First-principles data

AuCuPb4Sn4 (space group C2, #5) was studied in PBE, where its smallest first-neighbour distance of tin equals 2.750 angstrom and its first-shell Sn bond distance (max.) equals 3.472 angstrom.
Within PBEsol, Pb3Sn3S5Se (space group Cm, #8) is found to have a smallest first-neighbour distance of tin of 2.726 angstrom and a first-shell Sn bond distance (max.) of 3.169 angstrom.
Within r²SCAN, monoclinic potassium hexabromostannate(IV) is found to have a smallest first-neighbour distance of tin of 2.621 angstrom and a first-shell Sn bond distance (max.) of 2.635 angstrom.
Within PBEsol, Cr3SnO8 (space group C2/m, #12) is found to have a smallest first-neighbour distance of tin of 2.032 angstrom and a first-shell Sn bond distance (max.) of 2.056 angstrom.
Within PBE, Pt3Cd3SnSb (space group Pm, #6) is found to have a smallest first-neighbour distance of tin of 2.630 angstrom and a first-shell Sn bond distance (max.) of 2.786 angstrom.
ZrSnHf2Si2O12 (space group C2) was studied in LDA, where its smallest first-neighbour distance of tin equals 1.917 angstrom and its first-shell Sn bond distance (max.) equals 1.917 angstrom.
SnSi3O8 (space group P2/m) was studied in PBEsol, where its smallest first-neighbour distance of tin equals 1.989 angstrom and its first-shell Sn bond distance (max.) equals 2.078 angstrom.
Sr2RuSnO6 (space group C2/m) was studied in PBE, where its smallest first-neighbour distance of tin equals 2.084 angstrom and its first-shell Sn bond distance (max.) equals 2.094 angstrom.